Within RS-DDH, SrPbSe2 (R-3m) is found to have a computed E_g (direct) of 2.126 eV.
Within WC, MgO (Fm-3m) (+1.5% uniaxial strain along [111]) is found to have a computed E_g (direct) of 4.481 eV. When unstrained MgO (rock-salt, Fm-3m) is measured, the band gap is 7.8 eV (approximate).
hexagonal gold copper gallium oxide AuCuGa2O4 (P-6m2, no. 187) (under 4 GPa) was studied in LDA+U, where its computed E_g (direct) equals 1.752 eV.
orthorhombic Cu6 S4 Se4 Sn1 W1 (Imm2, no. 44) was studied in r2SCAN meta-GGA, where its computed E_g (direct) equals 0.510 eV.
monoclinic aluminum orthoniobate (AlNbO4) (P2/c, no. 13) was studied in HSE06 hybrid DFT, where its computed E_g (direct) equals 4.909 eV.
trigonal magnesium zinc sulfide Mg2ZnS3 (P-3m1, no. 164) was studied in HSE12s, where its computed E_g (direct) equals 3.396 eV.
Within HISS, Ga4BNP4 (R3m) is found to have a computed E_g (direct) of 0.912 eV and a hole effective mass (harmonic mean over directions) of 0.298 m₀.
YAlWO6 (P312) was studied in HISS, where its computed E_g (direct) equals 5.549 eV.